First-principles data

Task: estimate the r2SCAN meta-GGA result for Al5AsTeSe3 (Imm2, orthorhombic) (remark: doubtful: the cell and its end members may not have kept one structure).
Answer: Al5AsSe4–Al5AsTe4 mixing energy (Immm endmembers as reference) 11.79 meV/atom

Task: estimate the r2SCAN meta-GGA result for Al5AsTe2Se2 (Immm, orthorhombic) (remark: doubtful: the cell and its end members may not have kept one structure).
Answer: Al5AsSe4–Al5AsTe4 mixing energy (Immm endmembers as reference) 13.30 meV/atom